Simulation summary

With r²SCAN, we obtain for ZnO with 8.33% cation-site Ca doping in the layered-hexagonal (h-BN-type) phase, layers held planar (on a wurtzite-phase (0001) template at -2% epitaxial strain, single quasirandom Zn44Ca4O48 supercell) (remark: not checked against measurements) a relative energy with respect to the wurtzite film of 305.4 meV per formula unit. Calculations on layered hexagonal (held flat) AlN with Zn on 16.7% of the cation sites and Ti on 16.7% of the cation sites (clamped to the wurtzite phase's (0001) plane at -1% biaxial strain, one quasi-random Al32Zn8Ti8N48 cell) with r2SCAN+rVV10 (remark: not checked against measurements) yield a relative energy with respect to the wurtzite film of 401.0 meV per formula unit. Calculations on layered hexagonal GaN alloyed with Ca and Zr (16.7% and 16.7% of the cation sublattice, respectively), flat layers imposed (on a wurtzite-phase (0001) template at +2% epitaxial strain, single quasirandom Ga32Ca8Zr8N48 supercell) with r²SCAN (remark: not checked against measurements) yield a relative energy with respect to the wurtzite film of 250.6 meV per formula unit. Calculations on layered hexagonal GaN alloyed with Mg and Ti (8.33% and 8.33% of the cation sublattice, respectively), flat layers imposed (on a wurtzite-phase (0001) template at 0% epitaxial strain, single quasirandom Ga40Mg4Ti4N48 supercell) with PBEsol (remark: not checked against measurements) yield a relative energy with respect to the wurtzite film of 432.0 meV per formula unit.